[GFN1-xTB (tight binding)] Pd7Cd [Fm-3m, no. 225], uniaxial [110] strain of +1.2%: strain energy = 0.315 meV/atom, uniaxial stress (tension positive) = 0.569 GPa
[SCAN] Be2SSe [P-4m2, no. 115], biaxially strained by +2% in the (100) plane: strain energy = 7.240 meV/atom, half-trace of the in-plane stress tensor (compression negative) = 3.875 GPa
[DFT (PBEsol)] Zn2TeSe [Cm, no. 8], biaxially strained by +0.8% in the (001) plane: strain energy = 0.408 meV/atom, half-trace of the in-plane stress tensor (compression negative) = 0.271 GPa
[rigid-ion Morse (force field)] Mg6GeO8 [Fm-3m, no. 225], biaxially strained by -1.5% in the (001) plane: strain energy = 3.955 meV/atom, half-trace of the in-plane stress tensor (compression negative) = -4.308 GPa